When V_O + N near the interface of o-Hf0.5Zr0.5O2(100) on amorphous Al2O3 (within non-crystalline Al2O3, 0.0 Å from interface no. 1) is calculated with HSE06 hybrid DFT (remark: one site in one model; a lower structure may be missing; not checked against measurements), the ΔE_pass vs. N2 molecules (exothermic < 0), EF at midgap of o-Hf0.5Zr0.5O2 is 1.54 eV and the passivation reaction energy (negative if exothermic) from NH3, releasing 3/2 H2 (Fermi level at mid-gap of orthorhombic Hf0.5Zr0.5O2) is 2.66 eV.

We ran HISS on an S vacancy plus N close to the interface between amorphous SiO2 and a MoS2 monolayer (1.5 Å inside the MoS2 monolayer, measured from interface 1) (remark: one site in one model; not checked against measurements) and found that its passivation reaction energy (exothermic negative), exchanging atoms with N2 gas molecules, Fermi level at mid-gap of monolayer MoS2 is -0.99 eV and its passivation reaction energy (negative if exothermic) from NH3, releasing 3/2 H2 (Fermi level at mid-gap of monolayer MoS2) is 0.24 eV.

When an O vacancy with added N near the interface of amorphous Al2O3 on β-Ga2O3(-201) (1.1 Å into the β-Ga2O3 from interface 1) is calculated with HISS (remark: one site in one model; not checked against measurements), the passivation reaction energy (negative if exothermic) exchanging atoms with N2 molecules (Fermi level at mid-gap of β-Ga2O3) is 0.79 eV and the passivation reaction energy (negative if exothermic) from NH3, releasing 3/2 H2 (Fermi level at mid-gap of β-Ga2O3) is 2.02 eV.

We ran r2SCAN meta-GGA on an O vacancy with added N near the interface of amorphous SiO2 on β-Ga2O3(-201) (1.0 Å into the β-Ga2O3 from interface 1) (remark: one site in one model; not checked against measurements) and found that its passivation reaction energy (negative if exothermic) exchanging atoms with N2 molecules (Fermi level at mid-gap of β-Ga2O3) is 0.65 eV and its passivation reaction energy (negative if exothermic) from NH3, releasing 3/2 H2 (Fermi level at mid-gap of β-Ga2O3) is 1.64 eV.